Calculated properties

Calculations on HfCuSi<sub>2</sub> (P4/nmm) (compare: mixture) with BEEF-vdW yield a formation energy in BEEF-vdW of -0.430 eV per atom, a spread of the formation energy over BEEF-vdW's ensemble of 0.156 eV per atom, a spread of the energy above the mixture of its competing phases of 12 meV per atom and a share of the ensemble in which it lies below the mixture of its competing phases of 42 %.